wurtzite gallium nitride (space group P63mc), Ga-site Y, charge state q = 0 by r²SCAN -> shortest Y–N distance around Y (×3) 2.18 Å, spring constant along the Y–N axis for each of the 3 nearest N atoms 10.8 eV/Å², interatomic distance r(Y–N) to the 4th closest N atom 2.20 Å, spring constant along the line from yttrium to the 4th closest nitrogen atom 9.4 eV/Å²